We ran r2SCAN+rVV10 on CH4 adsorbed on the clean La2O3(0001) surface of the hexagonal phase (non-dissociative adsorption, θ = 0.83 nm⁻²) and found that its shortest C-La bond length between adsorbate and surface is 3.27 angstrom and its largest C-H bond length change, adsorbed minus free molecule is 0.004 angstrom.

We ran rev-vdW-DF2//r2SCAN+rVV10 on the etch step (*Si)CF3 → *SiF + CF2(g) (CF2 leaving; once the site has reacted with 2 F2; C in place of the reacting Si atom) on Si(100)-(2×1), with one F on each dimer atom (1.18 nm² cell) (remark: r2SCAN+rVV10 missed its lab check on barriers; a lower path may exist; other bonds change too; the saddle covers only part of the step) and found that its forward barrier height ΔE‡ is 1.23 eV and its effective barrier (largest energy rise from an earlier to a later state along the pathway, including desorption) is 1.32 eV.

We ran ωB97M-V/C-PCM//B3LYP-D4 on the breaking of the silicon–silicon bond in SiH2(OH)-Si(SiH3)(GeH3)2 (a molecular model of SiGe) by the HF2⁻ ion in water (associative pathway, 3 additional explicit waters, etchant concentration 1 mol/L) (remark: this method missed its lab check) and found that its ΔG of the product complex vs. separated reactants (25 °C) is -89.2 kJ/mol.

When bis(ethylcyclopentadienyl)ruthenium adsorbed on a full inhibitor layer of ethanethiol (bound by EtSH → C2H5S* + ½ H2; 6.3 per nm²), less one molecule per cell, on clean Ru(0001) (lateral cell area: 1.57 nm²) is calculated with rev-vdW-DF2//r2SCAN+rVV10 (remark: not checked against measurements), the molecular adsorption energy (negative if bound) is -0.53 eV.

When an O atom (neighbours In at 2.09 Å (which has 5 O), In at 2.12 Å (5 O), In at 2.14 Å (6 O); 2.78 Å from the defect) at an O vacancy holding two H (charge +1; as H2; the missing O was bonded to 3 Ga; nearest metals Ga at 1.8 Å, Ga at 2.2 Å, Ga at 2.3 Å, Ga at 3.3 Å and In at 3.4 Å) in amorphous oxide of In and Ga in the atomic ratio 1:1 is calculated with LAK on r2SCAN geometries (remark: a learned potential made the glass; it may ionize in a larger cell; this form is never the stable one in HSE06), the site-projected s spin magnetisation (PAW sphere) is 0.006 electrons and the p-electron spin moment of the atom within its PAW sphere is 0.031 electrons.

We ran PBEsol (partly with r2SCAN force constants) + T-matrix and Boltzmann transport on Ti_C in 3C-CSi in F-43m, no. 216 (BTE-RTA, T = 300 K, n_def = 1 × 10^20 cm^-3, charge q = +2, Ti relaxed into a vacancy–Ti_i-like complex, phonon–electron scattering omitted) (remark: the same calculation in r2SCAN missed its lab check on dopants that give free carriers; the defect's scattering is probably a little low; may not be converged in the phonon mesh; from a small supercell, whose images affect the defect strongly) and found that its 50% accumulation frequency of the lattice thermal conductivity is 1.8 THz and its Λph at 50% cumulative κph is 2700 nm.

We ran transition-state theory on optB88-vdW//r2SCAN+rVV10 on the reaction N-H* + MoO2Cl2 → N-MoO2Cl* + HCl at a full inhibitor layer of butylamine (bound by BuNH2 → C4H11N*; 1.7 per nm²), less one molecule per cell, on amorphous Si3N4 film surface with NH2 and NH site densities of 4.3 and 4.3 nm⁻², respectively (1.16 nm² periodic slab, gas held at 10 Pa) (remark: not checked against measurements; from a constrained structure, not a true saddle; its edge-sharing tetrahedra may be unusually reactive; one patch of a glass that a learned potential made; the products lie above the transition state; the slab has a lower form; with estimated vibrations) and found that its activation energy of the reaction from the adsorbed state, from the local Arrhenius slope at 400 °C is 0.57 eV, its log10 of the surface reaction rate constant relative to the adsorbed state, k in s⁻¹, T = 400 °C is 9.0 and its log10 of the reaction probability per surface collision at 400 °C is 0.0.

We ran RPBE on cubic CdTe in F-43m, no. 216 (sheared along [1-10] on (111), cell otherwise free to relax) (remark: not checked against measurements) and found that its engineering shear strain γ at the ideal shear strength is 38.5 %.

When the reaction [C4H3N]H* + HfCp(NMe2)3 → [C4H3N]Hf(C5H5)(NMe2)2* + HNMe2 (HfCp(NMe2)3 = (cyclopentadienyl)tris(dimethylamido)hafnium) at a full inhibitor layer of pyrrole (bound by pyrrole → C4H4N* + ½ H2; 4.7 per nm²) on clean W(110) (1.48 nm² periodic slab, gas held at 10 Pa) is calculated with transition-state theory on r2SCAN+rVV10 (remark: not checked against measurements; an unconfirmed saddle; with estimated vibrations), the log10 of net reaction events per site per second at 150 °C, disregarding competing reactions is -12.5, the log10 of net reaction events per site per second at 250 °C, disregarding competing reactions is -11.5 and the log10 of net reaction events per site per second at 350 °C, disregarding competing reactions is -10.8.

We ran optB88-vdW on rev-vdW-DF2 geometries on an ordered monolayer of the carboxylic acid C12H22O2 (R-COOH → RCOO* + H*, R = undec-10-enyl, H* on a surface anion) on HfO2(-111) (monoclinic, clean surface) (Γ = 4.58 molecules nm⁻², 2/cell) (remark: not checked against measurements) and found that its monolayer formation energy per molecule from the uncoated substrate and the vapor (negative values favorable) is -3.29 eV.

When Hf0.5Zr0.5O2 with the monoclinic P21/c structure and dual cation substitution by Lu (3.12%) and Ta (3.12%) (fully relaxed, single Hf15Zr15LuTaO64 SQS) is calculated with LDA (remark: not checked against measurements), the average high-frequency dielectric constant ε∞ is 5.16.

When interstitial H in amorphous In-Ga-Zn oxide (In:Ga:Zn = 2:1:2) (161-atom sample no. 4, Fermi level at the conduction band minimum, against ½H2) is calculated with DD-PBE0 (remark: a learned potential made the glass; not checked against measurements), the most-stable-site formation energy (charge -1, only hydridic H counted at -1) is 0.49 eV.